crystal  symmetry  system  functional  result
hexagonal La2O3  P-3m1  Si on La's site next to interstitial H, charge +2  r2SCAN meta-GGA  net atomic charge from Bader analysis for one La atom 3.3 Å from the center of the defect 2.11 e; net atomic charge from Bader analysis for one O atom 3.5 Å from the center of the defect -1.40 e; 2-atom average of the La net atomic charge (Bader) at 3.6 Å from the defect center 2.12 e; 2-atom average of the O net atomic charge (Bader) at 3.7 Å from the defect center -1.36 e; 2-atom average of the La net atomic charge (Bader) at 3.9 Å from the defect center 2.10 e; 2-atom average of the La net atomic charge (Bader) at 4.6 Å from the defect center 2.11 e
Ni3Si  No. 221  La_Si  r2SCAN meta-GGA  net Bader charge of lanthanum 0.96 e; local magnetic moment on La 0 μB; V_rel 16.8 Å3; closest La-Ni contact 2.62 angstrom